gas-phase reaction Si(NMe2)3(hmds) → Si(NMe2)3 + hmds, hmds: bis(trimethylsilyl)amido by ωB97M-V//PBE0-D3(BJ) (remark: not checked against measurements) → BDE at 298 K 491.3 kJ/mol, reaction free energy at 298 K and 1 bar 411 kJ/mol, reaction free energy at 500 K and 1 bar 358 kJ/mol, reaction free energy at 700 K and 1 bar 306 kJ/mol
amorphous In-Ga-Zn-O (In:Ga:Zn = 1:3:6), O atom (bonded to 2 Ga and 1 Zn; 2.90 Å from the defect) at an O vacancy holding one H (charge -1; as H on metal; the missing O was bonded to 1 In, 1 Ga and 1 Zn; nearest metals Ga at 2.1 Å, Zn at 2.3 Å, Zn at 3.1 Å, In at 3.4 Å and Zn at 3.5 Å) by HSE06 on r2SCAN geometries (remark: such values missed their lab check; a learned potential made the glass; it may ionize in a larger cell; metals trap two of the electrons, and in HSE06 such forms are almost never as stable as charge +1) → electric quadrupole coupling constant C_Q of the O-17 nucleus 4.58 MHz
bixbyite yttrium oxide, H_i-N_O associate, in its lowest form at each charge by r2SCAN (remark: the pair may not be bound; not checked against measurements) → trap level E_t − E_v (0/2-) 3.71 eV, dε(0/-2)/dP, referenced to the VBM 14 meV/GPa, pressure coefficient of the depth of the (0/-2) charge transition level below the conduction band edge 13 meV/GPa
clean W(110), reaction Hf(NMe2)4 → Hf(NMe2)3* + NMe2* (Hf(NMe2)4 = tetrakis(dimethylamido)hafnium) at a full inhibitor layer of butylphosphonic acid (bound by BuPO3H2 → PC4H10O3* + ½ H2; 5.4 per nm²), less one molecule per cell,, 1.48 nm² cell by r2SCAN+rVV10 (remark: not checked against measurements; from a constrained structure, not a true saddle; the inhibitors move aside, over an unknown barrier; the reference layer relaxed to a lower form) → ΔE‡ relative to the separated reactants 7.43 eV, ΔE‡ (from the adsorbed state) 8.16 eV, ΔE_TS, inhibited minus uninhibited surface, each at its best site 11.02 eV
dissociative attachment process e + SiH2Cl → Cl⁻ + SiH2 in the gas phase by PBE0-D3(BJ)//ωB97X-D3(BJ) (remark: not checked against measurements) → thermochemical threshold E_th(0 K) 0.36 eV
the reaction CH3CHC* → CH2CHC* + H* on Ir(111) by rev-vdW-DF2 (remark: not checked against measurements) → surface reaction energy ΔE, each adsorbate in its own cell 0.05 eV
sinoite (disilicon dinitride oxide), H_i-N_O associate, charge -1, spin 1/2, about Cs symmetry, nucleus: Si with 4 N at 1.70 to 1.82 Å, with the most spin, mean of 2 alike by r2SCAN on HSE06 geometries (remark: this charge is never the stable one) → N↑ − N↓ in the atom's Voronoi cell 0.223 electrons
an N vacancy near the interface of pseudomorphic Al0.25Ga0.75N on GaN(0001), 0.9 Å into the GaN from interface 2, the N face, (000-1), of GaN against Al0.25Ga0.75N, at a site bonded to 1 Al + 3 Ga by TASK (remark: one site in one model; a metastable level in HSE06; the same calculation in HSE06 missed its lab check) → +3/+2 trap level above the GaN valence band edge 0.21 eV
dicopper antimonide (space group #129) by r2SCAN + SOC + Boltzmann transport (remark: the same calculation in r2SCAN missed its lab check) → a-axis electron mean free path at 295 K, ρλ/ρ_ph 12.1 nm, electron mean free path in the c direction at 295 K, as the ρλ product over the electron-phonon resistivity 12.5 nm, current-weighted electron mean free path along the a axis at 295 K 12.6 nm, current-weighted electron mean free path along the c axis at 295 K 12.9 nm
gas-phase dissociative electron attachment e⁻ + Nb(O)Me3 → Nb(O)Me2 + CH3⁻ by B2GP-PLYP-D3(BJ)//ωB97X-D3(BJ) (remark: not checked against measurements) → thermochemical threshold E_th(0 K) 3.14 eV
amorphous In-Ga-Zn-O (In:Ga:Zn = 3:1:1), O atom (neighbours Ga at 1.86 Å (which has 4 O), Ga at 1.91 Å (3 O), In at 2.07 Å (5 O); 2.64 Å from the defect) at an O vacancy holding one H (charge 0; as H on metal; the missing O was bonded to 3 In and 1 Ga; nearest metals Ga at 1.6 Å, In at 2.3 Å, In at 2.5 Å, In at 3.6 Å and Ga at 3.8 Å) by r2SCAN (remark: not checked against measurements; a learned potential made the glass; it may ionize in a larger cell; this form is never the stable one in HSE06) → contact hyperfine parameter for O-17 -130 MHz, principal ¹⁷O hyperfine coupling constant of smallest magnitude -121 MHz, oxygen-17 principal hyperfine parameter A of intermediate magnitude -121 MHz, largest-magnitude principal value of the ¹⁷O hyperfine tensor -150 MHz
Au2Ca5 (space group #15), r2SCAN structure, axes b < c < a by HSE06 + Boltzmann transport with a constant mean free path (remark: the same calculation in r2SCAN missed its lab check; the mean Hall coefficient's sign depends on the scattering that is assumed) → apparent carrier conc. n_Hall at 295 K (from magnitude of avg. R_H) 3.98 ×10²² cm⁻³, Hall-effect mobility at 295 K per nm of carrier mean free path 0.758 cm²/Vs
isolated neutral B–S atom pair, lowest electronic state found, relative to the separate atoms by scalar-relativistic LDA (remark: not checked against measurements) → two-body interaction energy at 1.3 Å separation -3.572 eV, two-body interaction energy at 1.4 Å separation -5.733 eV
aqueous equilibrium [Ag(S2O3)(H2O)]⁻ + S2O3²⁻ ⇌ [Ag(S2O3)2]³⁻ + H2O, ligand, in any protonation state: thiosulfate by LC-ωPBE-D3(BJ)/SMD//B3LYP-D4 with no outer waters (remark: the same calculation in ωB97M-V/SMD missed its lab check; the method's mean absolute error on like measurements is 8.8 log units) → base-10 logarithm of the binding constant K at 25 °C 12.2
interstitial Ni inside the layer in free-standing monolayer 2H-MoTe2 by HSE06 (remark: such values missed their lab check) → trap level E_t − E_v (0/-) 1.40 eV, trap depth E_c − E_t (0/-) 0.17 eV, position of the 0/-1 defect transition level relative to E_vac -3.82 eV
4-cation-layer free-standing (0001) slab of hexagonal wurtzite AlN (P63mc), 2×2 cell, with 3 × (OH⁻ added on the positive face and H⁺ added on the negative face) per 33 Å² cell by PBEsol on r2SCAN+rVV10 geometries (remark: not checked against measurements; sensitive to the arrangement of H) → vacuum level (VL) offset of the +P face with respect to the −P face 1.17 eV
clean Ru(0001), band of the symmetric Ru-F stretch of F bonded to three Ru (one mode per cell) at the reacting site before the step F* + H* → HF (earlier: HF dissociates at a bond to H), 1.0 nm² cell by PBEsol (remark: not checked against measurements) → IR intensity per cell with the field normal to the surface 6.2 km/mol
amorphous In-Ga-Zn-O (In:Ga:Zn = 1:1:4), Zn atom (bonded to 4 O; 3.63 Å from the defect) at an O vacancy (charge +2; the missing O was bonded to 1 In and 3 Zn; nearest metals Zn at 1.9 Å, Zn at 2.1 Å, In at 2.2 Å, Zn at 2.5 Å and Zn at 3.6 Å) by HSE06 on r2SCAN geometries (remark: such values missed their lab check; a learned potential made the glass) → nuclear quadrupole coupling constant C_Q of ⁶⁷Zn -19.1 MHz
gas-phase dissociation C5F10O⁻ → i-C3F7 + CF3CO⁻, parent molecule: perfluoro(3-methyl-2-butanone) by ωB97M-V//ωB97X-D3(BJ) (remark: not checked against measurements) → energy change on dissociation at 0 K 3.23 eV
gas-phase reaction Mo(tBu)F5 → MoF5 + tBu by a collision-limit estimate on CCSD(T)//PBE0-D3(BJ) (remark: not checked against measurements) → log10 of an upper bound on the high-pressure rate constant in s⁻¹ at 200 °C 7.9, log10 of an upper bound on the high-pressure rate constant in s⁻¹ at 300 °C 10.1, log10 of an upper bound on the high-pressure rate constant in s⁻¹ at 400 °C 11.6
amorphous In-Ga-Zn-O (In:Ga:Zn = 2:1:2), O atom (bonded to 1 In, 1 Ga and 1 Zn; 1.82 Å from the defect) at interstitial H (charge +1; as a hydroxyl; nearest metals In at 2.5 Å, Zn at 2.7 Å, In at 2.8 Å, Ga at 2.9 Å and In at 3.1 Å) by r2SCAN (remark: not checked against measurements; a learned potential made the glass; without the cell's charged background, about 0.2 eV higher per unit of positive charge; with the core hole its sign may differ) → initial-state contribution to the O 1s binding energy shift from the average over O atoms in the defect-free film 0.60 eV, O 1s BE shift (initial state only, same atom, defective minus pristine) 0.20 eV
outward diffusion of B at the ferromagnetic Co(0001) surface, 2.1 B atoms/nm², from its most stable site 2.15 to 4.3 Å deep to that up to 2.15 Å deep by rev-vdW-DF2 + harmonic transition-state theory (remark: not checked against measurements; a lower route may have been missed) → log₁₀(k/s⁻¹) at 200 °C -4.7, log₁₀(k/s⁻¹) at 300 °C -1.6, log₁₀(k/s⁻¹) at 400 °C 0.6
ferroelectric orthorhombic hafnium oxide, Vac_Hf, net spin 1 μB at charge -1 and 0 μB at charge -2 by r2SCAN (remark: from an extrapolated curve; such barriers missed their lab check, and real ones can be far lower) → hole capture barrier E_b (classical, CCD, initial charge state q = -2) 0.01 eV
gas-phase reaction Ir(EtCp)(C2H4)2 → Ir(EtCp)(C2H4) + C2H4 by a collision-limit estimate on PBE0-D3(BJ) (remark: not checked against measurements) → log10 of an upper bound on the high-pressure rate constant in s⁻¹ at 200 °C -4.0, log10 of an upper bound on the high-pressure rate constant in s⁻¹ at 300 °C 0.0, log10 of an upper bound on the high-pressure rate constant in s⁻¹ at 400 °C 2.7
low-density non-crystalline InGaZnO4 (mass density 5.24 g/cm³), H atom (neighbours Ga at 1.57 Å (which has 3 O); nearest O at 2.72 and 2.80 Å) at an O vacancy holding one H (charge -1; as H on metal; the missing O was bonded to 2 Ga and 2 Zn; nearest metals Ga at 1.8 Å, Zn at 2.5 Å, Ga at 2.9 Å, In at 3.3 Å and Zn at 3.5 Å) by r2SCAN (remark: such values missed their lab check, which had only other elements; a learned potential made the glass; it may ionize in a larger cell; metals trap two of the electrons, and in HSE06 such forms are almost never as stable as charge +1; includes a lasting rearrangement of the glass) → NQCC C_Q for ²H 0.073 MHz, EFG asymmetry parameter η 0.02
magnesium oxide, Ni_i, in the lowest form on its migration path by HSE06 (remark: not checked against measurements) → Ω_rel at q = 0 23.3 Å3
gaseous Si(allyl)F3, name: (allyl)trifluorosilane by ωB97M-V without VV10//ωB97X-D3(BJ) → permanent dipole moment (PDM) 2.24 D
Si–Sn bond cleavage in SiH3-SnH3 (a cluster model of SiGeSn) by F⁻ in aqueous solution, 3 further explicit waters, etchant at 1 mol/L, associative path by DLPNO-CCSD(T)/CBS//B3LYP-D4 plus ωB97M-V/SMD solvation (remark: this method missed its lab check) → reactant-complex free energy at 25 °C, referenced to the free reactants 32.6 kJ/mol, G_rel of the 1st TS (forming Si–F bond, 25 °C, zero at separated reactants) 63.0 kJ/mol, Gibbs free energy of the first intermediate (adduct) relative to the separated reactants at 25 °C 30.8 kJ/mol, relative free energy of the bond-cleaved second intermediate bearing a new group on its center (25 °C, sum of isolated reactants set to zero) 32.2 kJ/mol, INT3 free energy at 25 °C referenced to infinitely separated reactants (after bond scission, with a new group on the reaction center) 29.2 kJ/mol, fourth transition-state free energy with respect to infinitely separated reactants (hydrogen transfer, 25 °C) 68.7 kJ/mol
gas-phase dissociative ionization e⁻ + SnCl3(acac) → SnCl3 + acac⁺ (rearranged) + 2 e⁻, acac: acetylacetonato by PBE0-D3(BJ)//ωB97X-D3(BJ) (remark: not checked against measurements) → thermochemical threshold E_th(0 K) 11.33 eV
paratellurite (tellurium dioxide), Zn_Te, with the pure elements as reservoirs by HSE06 (remark: not checked against measurements) → ΔH_f (E_F = E_VBM + E_g/2) -0.56 eV, ground-state defect charge for E_F − E_V = E_g/2 -2 e, formation energy E_f of the defect with charge 0 for a Fermi level at the top of the valence band 1.45 eV, formation energy E_f of the defect with charge -2 for a Fermi level at the top of the valence band 3.65 eV
near-interface Al_Ga with added F in a-SiO2/a-InGaZnO4 (model 2), 6.4 Å into the amorphous InGaZnO4 from interface 1 by HSE06 (remark: one site in one model; includes a wider rearrangement of the stack; its depth differs with its charge; not checked against measurements) → detachment energy of fluorine as a free atom when the Fermi level lies at midgap of amorphous InGaZnO4 2.24 eV
HfO2:Zr (Pca2₁, Zr on 75% of cation sites), stress-free, one quasi-random Zr24Hf8O64 cell, uniform polarization reversal through the tetragonal structure by HSE06 on r2SCAN+rVV10 geometries (remark: not checked against measurements) → energy barrier to polarisation reversal, ΔE_b 49.8 meV per formula unit